First-principles data

Formula & Symmetry & Case & Functional & Result \\
\hline
Ir4SiGe & Pmn21 & +3.6% shear strain between [100] and [001] & r2SCAN+SOC & density of electronic states g(E) within roughly 0.4 eV on either side of the Fermi level 0.491 states/eV per atom \\
ordered Ba$_{0.5}$Sr$_{0.5}$Zr$_{0.5}$Ti$_{0.5}$O$_{3}$ & F$\bar{4}$3m & +3% uniaxial strain along [001] & rigid-ion Morse (force field) & strain energy per atom 6.773 meV per atom; uniaxial stress σ (positive in tension) 5.129 GPa \\